formula & space group & case & method & remark & result \\
\hline
Ge-substituted InGaZnO₄ (R3m, 25% of the In sublattice, 3.1×10²¹ cm⁻³) & - & non-SOC calculation, crystal with distinct Ga and Zn layers, ordered array of charge-neutral dopants, undoped lattice constants from r2SCAN & r2SCAN & not checked against measurements & number of free electrons donated by each dopant atom 1 \\
amorphous In-Ga-Zn oxide (In:Ga:Zn = 3:1:2) & - & H atom (neighbours Zn at 1.78 Å (which has 4 O), In at 1.81 Å (5 O); nearest O at 2.22 and 2.45 Å) at interstitial H (charge -1; as H on metal; nearest metals Zn at 1.8 Å, In at 1.8 Å, Ga at 2.3 Å, Zn at 2.6 Å and In at 3.5 Å) & r2SCAN & such values missed their lab check, which had only other elements; a learned potential made the glass; usually not the lowest form at this charge & C_Q (e²qQ/h) of ²H 0.048 MHz; EFG tensor asymmetry 0.75 \\
(0001)-oriented α-Al₂O₃ with a hydroxylated surface (15.3 bridging OH sites/nm²) & - & ordered monolayer of the silanetriol C12H28O3Si (O-H* + R-Si(OH)3 → O-Si(OH)2R* + H2O, R = dodecyl), 5.11 molecules per square nanometre, with 1 in the computational cell & rev-vdW-DF2 & not checked against measurements; the silanes aren't cross-linked & ΔE_rxn per molecule (vs uncoated surface + gas, negative if favourable) -0.88 eV; monolayer formation energy per unit area from the uncoated surface and the gas (negative if favourable) -4.5 eV/nm² \\
bare Pt(111) & - & one impact of a neutral 6.8 eV Xe atom, incident at 30° from the normal, on a line that passes 1.34 Å from Pt at the top and 1.09 Å from Pt at the top, slab at 0 K, at the moment of the greatest force on the projectile & r2SCAN & not checked against measurements; one trajectory, not a mean & potential energy referenced to the undisturbed surface and a distant projectile 3.15 eV \\
gaseous AsH2(NEtMe) & - & name: (ethylmethylamino)arsine & ωB97M-V//ωB97X-D3(BJ) & the ion is at best metastable & proportion of As 4p character in the extra electron's orbital in the optimised anion structure 70 %; proportion of N 2p character in the extra electron's orbital in the optimised anion structure 17 %; contribution from outside the free atoms' occupied shells to the extra electron's orbital in the optimised anion 6 %; root-mean-square radius of the excess electron's orbital at the optimized anion geometry 2.2 angstrom \\
tetragonal CuAuSn & I4/mmm, #139 & r2SCAN lattice parameters and atomic positions & r2SCAN with spin–orbit coupling + Boltzmann transport with a constant mean free path & the same calculation in r2SCAN missed its lab check & low-field ordinary Hall constant at 295 K for a field applied along the a direction (positive if hole-like) -0.568 ×10⁻¹⁰ m³/C; ordinary weak-field Hall coefficient at 295 K with the field along the c axis (negative for electron-like carriers) -0.515 ×10⁻¹⁰ m³/C; direction-averaged initial slope dρ_H/dB of the ordinary Hall resistivity at 295 K (negative if electron-like) -0.551 ×10⁻¹⁰ m³/C \\
thermal RhSi ALD (first pulse: Rh(C5H5)(CO)2, second pulse: SiH₃CH₃, substrate: Si-terminated RhSi(011), prototype: MnP, axes: b < a < c) & - & doses: 10 Pa for 2 s then 100 Pa for 10 s, with 5 s purges & a mean-field microkinetic model on optB88-vdW//rev-vdW-DF2 (worse than guessing on published processes) & this model missed its lab check; the model has no sink for the precursor's carbon, so any that stays limits growth & minimum temperature of the ALD window, scanned from 50 to 400 °C 375 °C \\
hydrogen-terminated Si(001)-2×1 surface & - & reaction Si2Cl6(g) + H* → SiCl3* + SiHCl3(g) (exchange with a surface group; the two bonds swap partners) at a surface Ge atom next to Si, simulation cell of area 2.36 nm² & r2SCAN+rVV10 & its k-points omit Γ, so the gap may be too wide & energy of the slab's lowest unoccupied state relative to the vacuum level after reaction and removal of any gas-phase product -3.55 eV \\
low-density non-crystalline InGaZnO₄ (mass density 5.24 g/cm³) & - & O atom (bonded to 2 Ga and 2 Zn; 3.28 Å from the defect) at an O vacancy (charge 0; the missing O was bonded to 1 Ga and 3 Zn; nearest metals Ga at 1.6 Å, Zn at 1.7 Å, Zn at 2.5 Å, Zn at 2.6 Å and Zn at 3.7 Å) & LAK on r2SCAN geometries & such values missed their lab check; a learned potential made the glass & C_Q(¹⁷O) 2.85 MHz \\
the reaction WO(OH)* → WO* + OH* on Si-terminated tetragonal WSi2(112) & - & - & rev-vdW-DF2 & this method missed its lab check & barrier height from the adsorbed reactant to the transition state 0.44 eV \\
amorphous In2O3 & - & In atom (bonded to 4 O at 2.05 to 2.12 Å), defect-free, quenched sample 1 & r2SCAN & such values missed their lab check, which had only other elements; a learned potential made the glass & nuclear quadrupole interaction constant C_Q(¹¹⁵In) 186 MHz; EFG tensor asymmetry 0.66 \\
amorphous HfO₂ surface with an OH density of 6.7 nm⁻² & - & reaction OH* + CF3COOH → O2CCF3* + H2O, lateral cell area 1.19 nm², under 10 Pa of gas & transition-state theory on ωB97M-V//r2SCAN+rVV10 & not checked against measurements; an upper limit; one patch of a glass that a learned potential made; with estimated vibrations & k_B T² d ln k_des/dT for the gaseous product at 250 °C 0.60 eV; common logarithm of k_des in s⁻¹ for the volatile product at 250 °C 10.0 \\